Calculated properties

SnGeSi (Cm), (001)-plane biaxial strain: +0.8% by DFT-PBE -> E(ε) − E(0) 1.054 meV per atom, half-trace of the in-plane stress tensor (compression negative) 0.890 GPa
Ge3N4 (P31c), (0001)-plane biaxial strain: +1% by DFT-r2SCAN -> unit-cell edge length a 8.303 Å, cell length c 5.910 Å, density 5.156 g/cc, mean nearest-neighbor separation 1.840 Å, min. Ge–1NN distance 1.831 Å, distance from germanium to the furthest atom in its first coordination sphere 1.856 Å [observed: unstrained Ge3N4 (α, P31c): a = 8.202, c = 5.941 Å, density 5.25 g/cm³]
ScVC2 (R-3m) by DFT-PBE -> enthalpy of formation -0.51 eV/atom
InGaS2 (R3m), (0001)-plane biaxial strain: -2% by HSE06@PBE -> theoretical energy gap 2.12 eV
Al3PSb2 (I-4m2) by DFT-r2SCAN -> theoretical energy gap 1.19 eV
BaCaTi2O6 (Imm2), -1% uniaxial strain along [100] by SevenNet-0 (machine-learned potential) -> V/N 12.8 Å3/atom
MgZnO2 (R-3m), uniaxial strain ε = -0.75% along [0001] by DFT-r2SCAN -> static relative permittivity 15.4
TaTi3Si4 (Pmmm), +1.6% biaxial strain in the (001) plane by DFT-r2SCAN -> unit-cell edge length a 3.635 Å, lattice constant b 4.468 Å, cell length c 7.422 Å, density 6.020 g/cc, mean nearest-neighbor separation 2.592 Å, min. Ti–1NN distance 2.575 Å